Simulation summary

With PBEsol on rescaled r²SCAN geometries, we obtain for F_{i} diffusion in TiSi2 (Fddd, no. 70) (with a the shortest axis and c the longest) (remark: not checked against measurements; by separate channels that join only at a higher energy) a classical (010) in-plane migration barrier (no ZPE) of 0.29 eV and an activation energy for migration in the (010) plane including r2SCAN zero-point energy of 0.29 eV.